Simulation summary

PBEsol predicts that CuAl8 (space group I4/mmm) (+1% biaxial strain in the (001) plane) has a near-Fermi-level density of states (DOS, window half-width ≈ 0.2 eV) of 0.337 states/eV per atom, a strain energy per atom of 1.940 meV per atom and an average in-plane normal stress (+ tensile, − compressive) of 1.950 GPa.